DFT results

At the harmonic transition-state theory on r²SCAN+rVV10//rev-vdW-DF2 level, the reaction CH$_3$CH$_2$OH* + Cl* → CH$_3$CH$_2$O* + HCl* on Ru(0001) precovered with 5.9 Cl per nm² (1.02 nm² cell) (remark: the same calculation in rev-vdW-DF2 missed its lab check on clean surfaces' barriers) shows a log10 of the forward rate constant in s⁻¹ at 200 °C, per site at unit coverages of -5.9, a log10 of the forward rate constant in s⁻¹ at 300 °C, per site at unit coverages of -2.7, a log10 of the forward rate constant in s⁻¹ at 400 °C, per site at unit coverages of -0.5 and a log10(k$_{rev}$/s⁻¹) at 300 °C, per site at unit coverages of 5.9.
At the harmonic transition-state theory on optB88-vdW//rev-vdW-DF2 level, the elementary step SiHCl$_3$* → SiHCl$_2$* + Cl* on the Cp-precovered (4.0 per nm²) Si-terminated CoSi$_2$(111) surface (1.49 nm² cell) (remark: the same calculation in rev-vdW-DF2 missed its lab check on clean surfaces' barriers; the layer has a lower arrangement that the search missed; the barrier may be too low, as DFT didn't follow the whole path) shows a log10 of the forward rate coefficient in s⁻¹ at 200 °C of -6.5, a log10 of the forward rate coefficient in s⁻¹ at 300 °C of -3.1, a log10 of the forward rate coefficient in s⁻¹ at 400 °C of -0.7 and a log10 of the unblocked reaction probability per gas-surface encounter at 300 °C (no blocking by the layer) of -14.2.
At the harmonic transition-state theory on r²SCAN+rVV10//rev-vdW-DF2 level, the reaction Ta(NH2)Cp(CO)3* → Ta(NH2)Cp(CO)2* + CO* on N-terminated ε-TaN(10-11) (remark: the same calculation in rev-vdW-DF2 missed its lab check on barriers; no saddle was found on the path) shows a log10 of the forward rate coefficient in s⁻¹ at 200 °C of 12.9, a log10 of the forward rate coefficient in s⁻¹ at 300 °C of 13.1, a log10 of the forward rate coefficient in s⁻¹ at 400 °C of 13.1 and a log10(k$_{rev}$/s⁻¹) at 300 °C, per site at unit coverages of -0.2.
According to harmonic transition-state theory on RPBE//rev-vdW-DF2, the reaction N$_2$H$_4$* + F* → NH$_2$NH* + HF* on Rh(111) precovered with 9.9 F per nm² (1.01 nm² cell) has a log10 of the forward rate constant in s⁻¹ at 200 °C, per site at unit coverages of 7.9, a log10 of the forward rate constant in s⁻¹ at 300 °C, per site at unit coverages of 8.8 and a log10 of the forward rate constant in s⁻¹ at 400 °C, per site at unit coverages of 9.4.
According to harmonic transition-state theory on r²SCAN+rVV10//rev-vdW-DF2, TiCl$_4$* → TiCl$_3$* + Cl* on Si-terminated C54-TiSi$_2$(111) with 5.9 I/nm² preadsorbed (1.36 nm² cell) (remark: the same calculation in rev-vdW-DF2 missed its lab check on clean surfaces' barriers; the layer has a lower arrangement that the search missed; only an estimate, as no saddle converged; may be too fast, as any rise to the separated fragments isn't counted) has a log10 of the forward rate coefficient in s⁻¹ at 200 °C of 6.0, a log10 of the forward rate coefficient in s⁻¹ at 300 °C of 7.0 and a log10 of the forward rate coefficient in s⁻¹ at 400 °C of 7.6.
According to harmonic transition-state theory on rev-vdW-DF2, the reaction SiH3Cl* → SiH3* + Cl* on Si-terminated tetragonal WSi2(112) precovered with 16.9 F per nm² (1.24 nm² cell) (remark: this method missed its lab check on clean surfaces' barriers; the surface itself rearranges; the layer has a lower arrangement that the search missed; the layer rearranges into a higher form than its reference, and a lower one may exist; may include a further rebuilding of the surface) has a log10 of the forward rate coefficient in s⁻¹ at 200 °C of -32.9, a log10 of the forward rate coefficient in s⁻¹ at 300 °C of -25.2 and a log10 of the forward rate coefficient in s⁻¹ at 400 °C of -19.8.
According to harmonic transition-state theory on rev-vdW-DF2, the reaction Mo(CH2CHCH2)Cp(CO)2* → Mo(cyclo[CCHCHCHCH])(CH2CHCH2)(CO)2* + H* on Mo(110) precovered with 9.1 NH per nm² (1.75 nm² cell) (remark: this method missed its lab check on clean surfaces' barriers; the layer has a lower arrangement that the search missed; the barrier may be too high, as the path starts above the reactants' lowest state; the layer rearranges into a higher form than its reference, and a lower one may exist; may be too fast, as any rise to the separated fragments isn't counted) has a log10 of the forward rate coefficient in s⁻¹ at 200 °C of -11.2, a log10 of the forward rate coefficient in s⁻¹ at 300 °C of -6.9, a log10 of the forward rate coefficient in s⁻¹ at 400 °C of -3.9 and a log10 of the unblocked reaction probability per gas-surface encounter at 300 °C (no blocking by the layer) of -1.1.
At the harmonic transition-state theory on RPBE//rev-vdW-DF2 level, the reaction CpH* → (Cp)* + H* on Ni-terminated δ-Ni2Si(100) (axes b < a < c) precovered with 15.3 Si per nm² (1.05 nm² cell) shows a log10 of the forward rate coefficient in s⁻¹ at 200 °C of 3.9, a log10 of the forward rate coefficient in s⁻¹ at 300 °C of 5.7, a log10 of the forward rate coefficient in s⁻¹ at 400 °C of 7.0 and a log₁₀ of the surface reaction probability per collision from the gas phase at 300 °C of -10.3.
According to harmonic transition-state theory on optB88-vdW//rev-vdW-DF2, the Hf(HCl)(NH)Cl$_2$* fragmentation step giving Hf(NH)Cl$_2$* + HCl* on a HfN(100) slab with an Hf/N mixed termination (remark: the same calculation in rev-vdW-DF2 missed its lab check on barriers; freeing the products takes more than this barrier; a reactant or product has no intact minimum; further bonds break past the saddle) has a log10 of the forward rate coefficient in s⁻¹ at 200 °C of 11.3, a log10 of the forward rate coefficient in s⁻¹ at 300 °C of 11.6 and a log10 of the forward rate coefficient in s⁻¹ at 400 °C of 11.8.
According to harmonic transition-state theory on RPBE//rev-vdW-DF2, the reaction TiCpCl3* → Ti(cyclo[CCHCHCHCH])Cl3* + H* on Al-terminated γ-TiAl(110) precovered with 7.3 CH3 per nm² (1.37 nm² cell) (remark: the surface itself rearranges; may include the slab's own magnetism; the layer rearranges into a lower form than its reference; the barrier may be too high, as the path starts above the reactants' lowest state; counts from the reactant's rearranged layer; the top may be too high, as its layer is in a higher form than the reactant's; a lower path, on which other bonds change too, may exist; may be too fast, as any rise to the separated fragments isn't counted; the reactant is unbound in this method, so this means little) has a log10 of the forward rate coefficient in s⁻¹ at 200 °C of -22.1, a log10 of the forward rate coefficient in s⁻¹ at 300 °C of -16.2 and a log10 of the forward rate coefficient in s⁻¹ at 400 °C of -12.0.
At the harmonic transition-state theory on r²SCAN+rVV10//rev-vdW-DF2 level, H abstraction from the hfac ligand, Ir(hfac)(CO)$_2$* → Ir(CF$_3$C(O)CC(CF$_3$)O)(CO)$_2$* + H*, on O-covered Ir(211) (7.7 nm⁻²) (1.82 nm² cell, hfac: hexafluoroacetylacetonate) (remark: the same calculation in rev-vdW-DF2 missed its lab check on clean surfaces' barriers; the barrier may be far too high, as the path may not begin at the reactant's lowest pose; may be too fast, as any rise to the separated fragments isn't counted) shows a log10 of the forward rate coefficient in s⁻¹ at 200 °C of -12.2, a log10 of the forward rate coefficient in s⁻¹ at 300 °C of -7.9, a log10 of the forward rate coefficient in s⁻¹ at 400 °C of -4.9 and a log10 of the unblocked reaction probability per gas-surface encounter at 300 °C (no blocking by the layer) of -9.6.
At the harmonic transition-state theory on RPBE//rev-vdW-DF2 level, the reaction Zr(CH3CH(CH2)CH3)CpCl2* → Zr(CH3C(CH2)CH3)CpCl2* + H* on Al-terminated D023-ZrAl3(110) (remark: the barrier may be too low, as DFT didn't follow the whole path) shows a log10 of the forward rate coefficient in s⁻¹ at 200 °C of 9.4, a log10 of the forward rate coefficient in s⁻¹ at 300 °C of 10.0 and a log10 of the forward rate coefficient in s⁻¹ at 400 °C of 10.4.